Simulation summary

ThMoSi2 in Pnma, (112) surface | r²SCAN+rVV10 | surface energy per unit area: 1.84 J/m²
SrMg₈Cd₇Te₄Se₁₂ in No. 1, (131)-oriented surface | DFT (r2SCAN) | surface energy per unit area: 0.40 J/m²